- Tl$_6$W$_2$TeO$_{18}$ (space group P321): r2SCAN+rVV10 density 9.38 g/cm³, energy above competing phases 38 meV/atom, cohesive energy 4.46 eV/atom
- MgLi2SiTe3Se (space group Pc, #7): r²SCAN density 3.78 g/cm³, energy above competing phases 10 meV/atom, cohesive energy 3.21 eV/atom
- Sr5Ru3H16 (space group Imm2): r²SCAN density 4.29 g/cm³, energy above competing phases 53 meV/atom, cohesive energy 3.32 eV/atom
- Co$_2$Pd$_2$Pt (space group P4/mmm): r²SCAN density 12.85 g/cm³, energy above competing phases 15 meV/atom, cohesive energy 4.73 eV/atom, states at Fermi level 0.70 per eV per atom
- Ga10Se13 (space group R3): r2SCAN+rVV10 density 4.57 g/cm³, energy above competing phases 20 meV/atom, cohesive energy 3.51 eV/atom
- Ni$_{21}$Cd$_5$In$_9$Sb$_7$ (space group P$\bar{6}$): r²SCAN density 8.58 g/cm³, energy above competing phases 64 meV/atom, cohesive energy 3.52 eV/atom, states at Fermi level 0.65 per eV per atom
- Ba$_2$O (space group Ibam): r²SCAN density 3.24 g/cm³, cohesive energy 4.18 eV/atom, states at Fermi level 0.57 per eV per atom
- MgHg$_3$SeS$_3$ (space group Pmm2): r2SCAN+rVV10 density 6.51 g/cm³, energy above competing phases 51 meV/atom, cohesive energy 2.55 eV/atom
- TiFeCo (space group Imma): r²SCAN density 6.96 g/cm³, energy above competing phases 69 meV/atom, cohesive energy 4.93 eV/atom, states at Fermi level 0.92 per eV per atom
- Sc$_2$Si$_3$S (space group Cmcm): r²SCAN density 3.32 g/cm³, cohesive energy 5.05 eV/atom, states at Fermi level 0.393 per eV per atom
- LiZn$_2$InTe$_4$ (space group P222$_1$): r2SCAN+rVV10 density 5.27 g/cm³, energy above competing phases 9 meV/atom, cohesive energy 2.84 eV/atom
- In$_2$SeS$_2$ (space group Pbcn): GGA-PBEsol density 5.54 g/cm³, energy above competing phases 49 meV/atom, states at Fermi level 0.01 per eV per atom
- Tb$_4$Al$_{13}$ (space group Im$\bar{3}$m): r²SCAN density 4.94 g/cm³, energy above competing phases 57 meV/atom, states at Fermi level 0.33 per eV per atom
- Li2BaGeTe4 (space group I-42m): r2SCAN+rVV10 density 4.81 g/cm³, energy above competing phases 0 meV/atom, cohesive energy 3.46 eV/atom
- LiMg$_4$Cd$_2$AlTe$_8$ (space group I$\bar{4}$m2): r2SCAN+rVV10 density 4.38 g/cm³, energy above competing phases 31 meV/atom, cohesive energy 3.03 eV/atom
- Sb$_2$(SeO$_6$)(SO$_4$)$_2$ (space group R$\bar{3}$): r2SCAN+rVV10 density 4.65 g/cm³, cohesive energy 4.03 eV/atom